BN [F$\bar{4}$3m], Li$_{i}$, Δμ$_{i}$ = 0 for all elements, relative to the elemental phases by r2SCAN with HSE06 band edges (remark: a lower state may be missing; not checked against measurements) => formation energy with the Fermi level at midgap 4.47 eV, lowest-formation-energy charge state at midgap 1 e
InGaZnO$_{4}$ in the amorphous state, Ga atom (bonded to 4 O; 2.97 Å from the defect) at an O vacancy (charge +2; the missing O was bonded to 2 In and 1 Ga; nearest metals Ga at 2.4 Å, In at 2.5 Å, In at 2.5 Å, Ga at 3.0 Å and Zn at 3.1 Å) by LAK on r2SCAN geometries (remark: such values missed their lab check; a learned potential made the glass) => quadrupole interaction constant C_Q of the ⁷¹Ga nucleus 23.2 MHz
wet-chemical oxidation of SiGe by aqueous peracetic acid as modeled at the Si-H bond of the Si(GeH$_{3}$)(SiH$_{3}$)(OH)-H cluster, stepwise oxidative pathway, 1 M etchant, 3 added explicit waters by PBE0-D3(BJ)/SMD//B3LYP-D4 (remark: this method missed its lab check; the change with temperature is unreliable) => log10 of the per-bond transition state theory rate in s⁻¹ at 80 °C in 1 M etchant -1.4
Al_Ni at the asymmetric Σ75 (3 $\bar{4}$ 0)/(2 $\bar{1}$1 10) GB (θ = 52.2°) in CsCl-structured NiAl, energetically preferred among the arrangements tried, N$_{antisite}$/A = 6.5 nm⁻² by LAK + Landauer transport (remark: the same calculation in r2SCAN missed its lab check on pure metals' clean boundaries; includes any change in the boundary's own structure; may depend on the cell's size; may not be converged) => excess specific resistance relative to the clean boundary 0.251 fΩ m²
Lu$_{4}$Rh$_{7}$Ge$_{6}$ [Im$\bar{3}$m], after r2SCAN structural relaxation by r2SCAN + Boltzmann transport with a constant mean free path (remark: this method missed its lab check; the mean Hall coefficient's sign depends on the scattering that is assumed) => weak-field ordinary Hall coefficient at 295 K 4.58 ×10⁻¹⁰ m³/C
C [Fd$\bar{3}$m], Ti$_{i}$ by HSE06 => nearest-neighbour distance d$_{NN}$ of Ti (neighbour: C), charge +2 1.72 angstrom, nearest-neighbour distance d$_{NN}$ of Ti (neighbour: C), charge +1 1.77 angstrom, nearest-neighbour distance d$_{NN}$ of Ti (neighbour: C), charge 0 1.79 angstrom, nearest-neighbour distance d$_{NN}$ of Ti (neighbour: C), charge -1 1.81 angstrom, nearest-neighbour distance d$_{NN}$ of Ti (neighbour: C), charge -2 1.79 angstrom
a-TiO$_{2}$ slab with 4.1 surface OH per nm², reaction O-[C4H12NSi]* + TiCl4 → O-TiCl3* + [C4H12NSi]Cl* at a full inhibitor layer of bis(dimethylamino)dimethylsilane (bound by SiMe2(NMe2)2 + H* → SiC4H12N* + C2H7N; 2.0 per nm²), less one molecule per cell,, 1.46 nm² supercell, gas pressure 10 Pa by transition-state theory on rev-vdW-DF2//r2SCAN+rVV10 (remark: not checked against measurements; one patch of a glass that a learned potential made; the product can fall back, so it assumes a further step that takes 1 s; with estimated vibrations) => log10 of the net turnover frequency in s⁻¹ at 150 °C, neglecting competing reactions -5.2, log10 of the net turnover frequency in s⁻¹ at 250 °C, neglecting competing reactions -6.7, log10 of the net turnover frequency in s⁻¹ at 350 °C, neglecting competing reactions -7.7
Cu$_{2}$HfIn [Fm$\bar{3}$m] by RPBE (remark: not checked against measurements) => combined area of the spin-up and spin-down Fermi surfaces 23.8 Å⁻², v$_{F}$ (Fermi-surface average) 7.32 ×10⁵ m/s, g(E$_{F}$), electronic density of states per atom at the Fermi level 0.343 states/(eV atom)
fluorinated β-Ga$_{2}$O$_{3}$(010) with 11.6×10¹⁴ F/cm², reaction Ga* + F* + Hacac(g) → Ga(acac)* + HF(g) at a top Ga atom (originally bonded to 3 F and 2 O), 1.37 nm^2 surface supercell by rev-vdW-DF2//r2SCAN+rVV10 (remark: not checked against measurements; the surface is metastable, as it has a lower form) => reaction energy for uptake of the ligand -0.87 eV
a-GaZnO (Ga:Zn = 2:1), Ga atom (bonded to 4 O; to 5 O without the defect; 3.67 Å from the defect) at interstitial H (charge +1; as a hydroxyl; nearest metals Ga at 2.4 Å, Ga at 2.5 Å, Zn at 2.8 Å, Zn at 2.9 Å and Zn at 3.3 Å) by LAK on r2SCAN geometries (remark: such values missed their lab check; a learned potential made the glass; includes a lasting rearrangement of the glass) => quadrupole interaction constant C_Q of the ⁷¹Ga nucleus 14.5 MHz
clean (001) surface of C54-type TiSi$_{2}$, reaction Ru(tmm)(CO)3 → Ru(tmm)(CO)2* + CO* (Ru(tmm)(CO)3 = tricarbonyl(trimethylenemethane)ruthenium) at a full inhibitor layer of pyridine (bound by pyridine → C5H4N* + H*; 3.8 per nm²), less one molecule per cell,, simulation cell cross-section 1.57 nm² by optB88-vdW//r2SCAN+rVV10 (remark: not checked against measurements; the slab has a lower form) => reaction energy to the adsorbed products, relative to the separated reactants -0.13 eV
Ru in place of one Si atom 1.5 Å below the Si-terminated CoSi2(111) surface by RPBE on rescaled rev-vdW-DF2 geometries (remark: the same calculation in rev-vdW-DF2 missed its lab check on pure metals; the thin clean slab is slightly more stable with its upper planes slid) => Ru-for-Si substitution energy vs. solid ruthenium and silicon 0.62 eV, segregation energy relative to the equivalent site 6.1 Å below the surface (negative if this site is favored) 0.30 eV